Calculated properties

With DFT-PBE, we obtain for cubic HfO2 (Fm-3m) (remark: doubtful: it includes the strain energy of another functional's geometry) a formation energy per atom of -3.4 eV atom⁻¹. When HfO2 (phase not stated) is measured, the formation enthalpy is -266 kcal/mol (298 K).
Calculations on ZrTiSi2 (zirconium titanium silicide) (Pmmm) with DFT-r2SCAN (remark: doubtful: it includes the strain energy of another functional's geometry) yield a formation energy per atom of -0.5 eV atom⁻¹.
Calculations on rock salt columbium carbide (Fm-3m) with DFT-PBE (remark: doubtful: differences from other cells or methods may come from unequal k-meshes, smearings or other settings) yield a formation energy per atom of -0.6 eV atom⁻¹. When it is measured, the formation enthalpy is -33.6 kcal/mol (NaCl type, 298 K).
Calculations on Rb5Cl3Br2 (Immm) with optB88-vdW yield a formation energy per atom of -2.3 eV atom⁻¹.
With PBE+D4, we obtain for a freestanding sheet of gallium sesquitelluride (Ga2Te3) a formation energy per atom of -0.1 eV atom⁻¹.
Calculations on WMo3SSe7 (P3m1) with rev-vdW-DF2 (remark: doubtful: it includes the strain energy of another functional's geometry) yield a formation energy per atom of -0.7 eV atom⁻¹.
With r²SCAN+D4, we obtain for GaAlNP (R3m) a formation energy per atom of -0.6 eV atom⁻¹.
With DFT-PBEsol, we obtain for Ti2Sn3O10 (titanium tin oxide) (P-421m) (remark: doubtful: it includes the strain energy of another functional's geometry) a formation energy per atom of -2.3 eV atom⁻¹.